Computed values

| Compound | Space group | System | Functional | Remark | Energy of substitution [eV] |
|---|---|---|---|---|---|
| AlFe₈ | #139 | platinum replacing iron (next to 1 Al and 13 Fe), 1 in 24 | DFT-PBEsol | - | -0.2 |
| L10 CoPt | P4/mmm | Rh substituting for Pt, 1 in 16 | DFT-HSE06 | doubtful: it relaxed to a cell whose proportions differ from the given one's by over 8% | 0.4 |
| CaF2 | Fm-3m | Ru substituting for Ca, 1 in 8 | PET-OMat-S (machine-learned potential) | doubtful: the cell's symmetry or starting geometry may have kept it from a lower structure | 9.6 |
| CaSc2MoO6 | R3 | N substituting for O (4-fold site), 1 in 24 | r2SCAN+rVV10 | doubtful: it includes the strain energy of another functional's geometry | 2.7 |
| In2Ga4As3Sb3 | P31m | Sn substituting for As, 1 in 9 | r2SCAN+SOC | doubtful: it includes the strain energy of another functional's geometry | 1.3 |
| Ca2Sb2O7 | Fd-3m | Ge substituting for Sb, 1 in 8 | DFT-PBEsol | - | 0.1 |
| Hg2ZnSe3 | P3m1 | P substituting for Se (next to 4 Hg), 1 in 12 | r2SCAN+D3(BJ)-ATM | - | 1.2 |
| Be2ZnSe3 | Cc | As substituting for Se (site 1 of 3), 1 in 18 | DFT-HSE06 | doubtful: it includes the strain energy of another functional's geometry | 2.5 |
| Hf2Sn2S5Se3 | Pm | Cl substituting for S (site 2 of 5), 1 in 10 | r2SCAN+rVV10 | doubtful: it includes the strain energy of another functional's geometry | 0.0 |
| In₃Pd₁₂Pt | #123 | mercury replacing indium (site 1 of 2), 1 in 6 | DFT-r2SCAN | - | 1.3 |
| Al₂Cu₄Y | #139 | nickel replacing copper, 1 in 16 | vdW-DF-C09 | doubtful: it includes the strain energy of another functional's geometry | -0.3 |
| Br₄InRbTl₂ | #10 | lead replacing thallium (site 1 of 2), 1 in 8 | DFT-HSE06 | doubtful: it includes the strain energy of another functional's geometry | 1.8 |